DFT results

Within DFT (PBEsol), TaWN (#156) is found to have an atomic volume of 12.6 A^3/atom. Pb2SnTiO6 (#25) (+1.6% (001) biaxial strain) was studied in DFT (PBE), where its electron band mass equals 0.74 m_0. MgZnCu (#74) (uniaxial strain ε = +2.4% along [100]) was studied in DFT (PBE), where its atomic volume equals 15.6 A^3/atom. Within DFT (PBEsol), BiO2 (#136) (under 2 GPa) is found to have a DOS within ~0.2 eV of E_F of 0.374 states/eV per atom.